First-principles data

[HSE03] tetragonal WMo2O6(100) surface in P42/mnm, 7.4 Å slab: work function = 6.29 eV
[DFT-LDA] orthorhombic Hf6In5Sb in Cmmm, Tl atom occupying an In lattice site (site 2 of 3), substitution level 1/15: DOS within ~0.4 eV of EF = 0.630 states/eV per atom
[GW (G0W0 from PBEsol)] Y3ScO6 in R-3: calculated maximum gap around the Fermi energy = 5.986 eV, calculated energy gap between occupied and unoccupied states = 5.986 eV
[rVV10] Hf2SeTe3 in Pm, sheet, 3 layers: DOS within ~0.2 eV of EF = 0.191 states/eV per atom